Computed values

TASK on r2SCAN geometries gives hexagonal SiC (4H, P6₃mc) with 1.3×10²¹ Zn atoms/cm³ occupying 2.78% of the C positions (charge-neutral periodic doping, hexagonal site bonded to 4 silicon atoms, cell fixed to the undoped r2SCAN lattice, dopant site symmetry 3m, no spin-orbit interaction) (remark: not checked against measurements; another form is close in energy, and other methods may prefer it) a calculated mean energy of the third-lowest minority-spin impurity band in the gap (above the valence band edge) of 2.13 eV, a calculated bottom of the third-lowest minority-spin impurity band in the gap (above the valence band edge) of 1.75 eV, a calculated top of the third-lowest minority-spin impurity band in the gap (above the valence band edge) of 2.45 eV, a filling of the third-lowest minority-spin impurity band in the gap of 9.0 %, a share on Zn of the third-lowest minority-spin impurity band in the gap of 29 % and a share on Zn's neighbors of the third-lowest minority-spin impurity band in the gap of 29 %.